First-principles data

Co6ZnCd2Si3 in Cmmm
functional: PBEsol+DMFT
largest long-lived d-shell local moment in the paramagnetic state: 0.178 μ_B
highest instantaneous on-site magnetic moment of the d electrons: 1.325 μ_B
quasiparticle mass enhancement: 1.454

trigonal TaSnTiSe₆ in P3m1, trigonal, Se-site I (I_Se) (site 6 of 6), sublattice concentration 1/24
functional: LDA
remark: doubtful: it includes the strain energy of another functional's geometry
energy of substitution: -0.22 eV

chalcopyrite silver selenogallate, Ag-site Sb (Sb_Ag), sublattice concentration 1/8
functional: r2SCAN
⟨d⟩ from the doped site to its 4 NNs: 2.796 Å
volume change per atom: 1.299 %

monoclinic SnHfGe₂O₈ in C2/m, monoclinic, neutral O vacancy (V_O) (next to 1 Ge, 1 Hf and 1 Sn), 36-atom host supercell
functional: DD-RSH-CAM
computed max. energy gap near EF: 3.865 eV
computed HOMO-LUMO energy gap ΔEHL: 3.865 eV